When neutral interstitial tin (Snᵢ) in Y₅SnTe₄ [I4/m, No. 87] (30-atom cell, from the pure elements) is calculated with vdW-DF3-opt2 (remark: doubtful: it includes the strain energy of another functional's geometry), the E_f is 3.03 eV.
When a neutral Zn-on-Hg antisite (site 2 of 3) in Hg3Zn3Se2Te4 [Pmm2] (24-atom cell, from the pure elements) is calculated with r2SCAN+D3(BJ)-ATM, the E_f is -0.90 eV.
When oxygen on the nitrogen site (ON) (site 1 of 2) in Hf₂ZrN₂ [R3m, No. 160] (1 in 14) is calculated with r2SCAN+D3(BJ)-ATM (remark: doubtful: it includes the strain energy of another functional's geometry), the energy of substitution is -1.51 eV.
We ran GGA-PBEsol on YAgS₂(100) [C2, No. 5] (16.6 Å film) and found that its conduction band minimum below the vacuum level is 4.72 eV.
We ran r²SCAN on a neutral vacancy on the zirconium sublattice (VZr) (site 3 of 3) in Zr₃Nb₃C₂N₄ [P4mm, No. 99] (48-atom cell) and found that its mean radial displacement of the defect's first coordination shell (positive outward) is 0.067 angstrom and its largest displacement magnitude among host-lattice atoms is 0.129 angstrom.
When CuCo₆Pd [Amm2, No. 38] is calculated with GGA-PBEsol, the density of states N(E) averaged over approximately EF ± 0.4 eV is 0.991 states/eV per atom, the degree of spin polarisation around EF is -68.64 % and the maximum site-projected spin moment is 1.727 μ_B.
We ran HSE on arsenic on the selenium site (AsSe) in Mg₆S₅Se [C2/m, No. 12] (1 in 6) and found that its energy of substitution is 3.05 eV.
We ran BLYP on the (100) surface of LaPdBi2 [P4/nmm] (9.3 Å film) (remark: doubtful: it includes the strain energy of another functional's geometry) and found that its specific surface energy is 0.43 J/m².